DFT results

1. monoclinic Ca2FeAlO6 in P21/c, #14: DFT (r2SCAN) bulk modulus 190 GPa
2. triclinic Ca20Si8O33(CO3)3 in P1, #1: hybrid DFT (HSE06) computed least direct gap 5.13 eV
3. triclinic Ta2SiTe4 in P-1, #2, start: HSE06: G₀W₀@HSE06 least direct gap by G0W0 from HSE06 0.73 eV, excess of the least direct gap over the band gap by G0W0 from HSE06 0.43 eV
4. monoclinic PbZr2O6 (010) in Pc, #7: DFT (r2SCAN) adsorption energy of H on an anion -1.74 eV